Formula & Space group & System & Method & Calculated lowest direct bandgap [eV] \\
\hline
α-KrF$_2$ & I4/mmm & under 8 GPa & HISS & 6.181 \\